Computed values

According to HSE06, the titanium rhodium iridium arsenide Ti2RhIrAs2 [Pm, no. 6] has a theoretical E_g of 1.73 eV.